Computed values

crystal  symmetry  case  functional  result
Ba2ZnTeO6  Fm-3m  -  r²SCAN  ΔE_f -2.2 eV/atom
monoclinic MoMgYNaO6  P2_1  -  a switching path (energies and Berry phases in r2SCAN)  intrinsic ferroelectric switching field E_sw 33.6 MV/cm
monoclinic TcSrN3  C2/c  -  G0W0 from r2SCAN (with r2SCAN's spin-orbit coupling added)  calculated direct QP gap (G₀W₀+SOC) 2.85 eV; calculated energy of the minimum direct gap above E_g in G₀W₀ with SO coupling 0.06 eV
Ba3ZnIn  Pmc21  (120) surface  r²SCAN  WF 2.6 eV